Calculated properties

Crystal, Space group, System, Method, Result
GdPdAl, -, "(10-10) film, about 12 Å thick", HSE06, density of states within about 0.2 eV of the Fermi level 0.563 states/eV per atom; spin polarisation near the Fermi level 13.51 %; largest spin moment on one atom 7.180 μB
(100)-oriented Ta2Pd4Au3 surface, C2/m, film thickness 8.4 Å, PBEsol, density of states within about 0.2 eV of the Fermi level 0.501 states/eV per atom
Rh, -, "(0001) film, around 13 angstroms thick, outermost rhodium swapped out for nickel", PBEsol, density of states within about 0.2 eV of the Fermi level 1.841 states/eV per atom; spin polarisation near the Fermi level -17.21 %; largest spin moment on one atom 0.748 μB
Zr4CN3, P4/mmm, "(110) surface, 4.6 Å film", PBEsol, density of states within about 0.2 eV of the Fermi level 0.423 states/eV per atom
WRh8, -, "(110) film, parent-cubic {100} orientation, with a thickness of about 11 Å", PBEsol, density of states within about 0.2 eV of the Fermi level 1.206 states/eV per atom
(100)-oriented Ta3Mo surface, P21/m, film thickness 10.6 Å, PBEsol, density of states within about 0.2 eV of the Fermi level 1.028 states/eV per atom
CoPtSe4, P2/m, "sheet, 1 layer", r2SCAN+rVV10, density of states within about 0.2 eV of the Fermi level 0.629 states/eV per atom
(001)-oriented Pt7Ag5 surface, C2/m, film thickness 20.6 Å, PBEsol, density of states within about 0.2 eV of the Fermi level 0.661 states/eV per atom
(11-20)-oriented HfZrC surface, P3m1, film thickness 8.2 Å, v2-sregTM, density of states within about 0.2 eV of the Fermi level 0.890 states/eV per atom
Zr3TaSe8, R-3m, "sheet, 1L", mBEEF, density of states within about 0.2 eV of the Fermi level 0.379 states/eV per atom
(11-20)-oriented HfTiNbN3 surface, P3m1, film thickness 9.3 Å, r2SCAN, density of states within about 0.2 eV of the Fermi level 0.453 states/eV per atom
(001)-oriented Ti4VN4 surface, I4/m, film thickness 6.3 Å, LDA, density of states within about 0.2 eV of the Fermi level 0.677 states/eV per atom; largest spin moment on one atom 0.009 μB
Ti5Te4, I4/m, "(101) surface, 13.8 Å film", r2SCAN, density of states within about 0.2 eV of the Fermi level 0.873 states/eV per atom
Cu2Sb2S5, C2/m, "sheet, 2 monolayers", HSE06+D3(BJ), density of states within about 0.2 eV of the Fermi level 0.428 states/eV per atom
(110)-oriented Ti2CoGa surface, P4/mmm, film thickness 3.9 Å, HSE06, density of states within about 0.2 eV of the Fermi level 0.520 states/eV per atom
ScTi2Ru3, P4/mmm, -, r2SCAN+SOC, density of states within about 0.2 eV of the Fermi level 0.340 states/eV per atom